[Ru(HO$_{2}$)(H$_{2}$O)$_{5}$]²⁺(aq) (octahedral, doublet, ligand bound by 1 O, protonated at O; ligand, in any protonation state: peroxide) was studied in B3LYP-D4/C-PCM with 12 explicit outer waters, where its average Ru–O(ligand) bond length equals 1.926 angstrom, its mean Ru–O(H2O) bond length equals 2.087 angstrom, its H-bond count with outer waters (solute as donor) equals 10 and its number of hydrogen bonds accepted from outer-sphere water molecules equals 4.